Computed values

With a mean-field microkinetic model on optB88-vdW//rev-vdW-DF2 (worse than guessing on published processes), we obtain for thermal ALD of TiSi2 on Si/Ti-terminated C54-TiSi2(131) (axes a < b < c) from TiCl4, then SiCl4, then H2 (doses: 10 Pa for 2 s then 100 Pa for 10 s then 100 Pa for 10 s, with 5 s purges) (remark: this model missed its lab check; some by-products' volatility is assumed; no growth of TiSi2; that may be false, as this functional puts deposition too far uphill) a net Si gain per ALD cycle at a substrate temperature of 100 °C of 0.00 atoms/nm², a net Ti gain per ALD cycle at a substrate temperature of 100 °C of 0.00 atoms/nm², a net Si gain per ALD cycle at a substrate temperature of 200 °C of 0.00 atoms/nm², a net Ti gain per ALD cycle at a substrate temperature of 200 °C of 0.00 atoms/nm², a net Si gain per ALD cycle at a substrate temperature of 300 °C of 0.0061 atoms/nm² and a net Ti gain per ALD cycle at a substrate temperature of 300 °C of 0.00 atoms/nm². With a mean-field microkinetic model on rev-vdW-DF2 (worse than guessing on published processes), we obtain for thermal ALD of IrSi on Si-terminated IrSi(011) (axes b < a < c) from Ir(C2H4)2Cp, then Si2Cl6, then H2 (doses: 10 Pa for 2 s then 100 Pa for 10 s then 100 Pa for 10 s, with 5 s purges) (remark: this model missed its lab check; growth from the precursor alone may be false; the model has no sink for the precursor's carbon, so any that stays limits growth; no growth of IrSi; that may be false, as this functional puts deposition too far uphill) a net Si gain per ALD cycle at a substrate temperature of 200 °C of 0.00 atoms/nm². Calculations on the thermal ALD cycle TiF4 → purge → SiH4 → purge for Ti5Si3 on the Si/Ti-terminated (0001) surface of Ti5Si3 (doses: 10 Pa for 2 s then 100 Pa for 10 s, with 5 s purges) with a mean-field microkinetic model on rev-vdW-DF2 (worse than guessing on published processes) (remark: this model missed its lab check; some by-products' volatility is assumed; whether it grows is reversed if a metal atom can join or leave the film with one halogen; self-limited growth, off the film's composition; the amount may depend on the film's assumed reach) yield a net Si gain per ALD cycle at a substrate temperature of 400 °C of 26 atoms/nm² and a net Ti gain per ALD cycle at a substrate temperature of 400 °C of 13 atoms/nm². Calculations on thermal ALD of TiSi on Si-terminated TiSi(210) (axes b < c < a) from Ti(N(CH3)2)3Cp, then SiH4 (doses: 10 Pa for 2 s then 100 Pa for 10 s, with 5 s purges) with a mean-field microkinetic model on rev-vdW-DF2 (worse than guessing on published processes) (remark: this model missed its lab check; the model has no sink for the precursor's carbon, so any that stays limits growth; no growth of TiSi, with solid SiC favoured; that may be false, as this functional puts deposition too far uphill) yield a net Si gain per ALD cycle at a substrate temperature of 400 °C of 0.00 atoms/nm² and a net Ti gain per ALD cycle at a substrate temperature of 400 °C of 0.00 atoms/nm².